Simulation summary

[RPBE] BaSrHf2O6 [#38] (remark: doubtful): hole mass (harmonic mean over directions) = 1.295 m_e